Simulation summary

Compound & Symmetry & System & Theory & Result \\
\hline
Fe₂PtCo & Cmmm & - & EAM (force field) & Voigt–Reuss–Hill shear modulus 43.92 GPa; E_VRH 121.4 GPa; VRH Poisson's ratio 0.382; isotropic aggregate V_P 4.245 km/s; transverse acoustic velocity v_T in polycrystalline form 1.857 km/s; Debye temperature from elastic wave velocities 273.3 K \\
ordered InP₀.₇₅As₀.₂₅ & R3m & biaxially strained by +2% in the (0001) plane & DFT (PBEsol) & out-of-plane strain ε_⊥ for the (0001) orientation -1.177 % \\
InAuO & P4/mmm & - & DFT (PBEsol) & electronic DOS in a window of about ±0.2 eV centered on the Fermi energy 0.345 states/eV per atom; average Fermi velocity 6.177 10⁵ m/s \\
GeTe & - & freestanding sheet & PET-OMat-S (machine-learned potential) & average in-plane Young's modulus of the sheet 28.41 N/m \\